DFT results

According to r²SCAN, Mg2VMoO6 (magnesium vanadium molybdenum oxide) (space group #146) has a magnetic moment of 0.00 μB/atom.

At the r²SCAN level, CsSmO2 (cesium samarium oxide) (space group #194) (remark: 4f moments left out) shows a magnetic moment of 0.00 μB/atom.

At the HSE06 level, ScZn3P3 (space group P63/mmc) shows a magnetic moment of 0.00 μB/atom.

At the PBE level, GdCo3B2 (gadolinium cobalt boride) (space group #191) shows a magnetic moment of 1.16 μB/atom. When GdCo3B2 (P6/mmm) is measured, the saturation moment per atom is 1.07 μB.

At the r²SCAN level, BaRhO3 (barium rhodium oxide) (space group #194) (remark: the magnetic order is undecided) shows a magnetic moment of 0.10 μB/atom.

According to r²SCAN, Ca2Zr3O8 (space group Pm) has a magnetic moment of 0.00 μB/atom.

According to r²SCAN, B2O5Te (space group #5) has a magnetic moment of 0.00 μB/atom.

At the r²SCAN level, Cu2Ni3O8 (copper nickel oxide) (space group #12) shows a magnetic moment of 0.00 μB/atom.

According to r²SCAN, AuHg2I (gold mercury iodide) (space group #191) has a magnetic moment of 0.00 μB/atom.

At the r²SCAN level, CrFeP4 (chromium iron phosphide) (space group #10) shows a magnetic moment of 0.00 μB/atom.

At the r²SCAN level, BaZrF6 (barium zirconium fluoride) (space group #166) shows a magnetic moment of 0.00 μB/atom.

According to r2SCAN+rVV10, AlSbO3 (space group Pcca) has a magnetic moment of 0.00 μB/atom.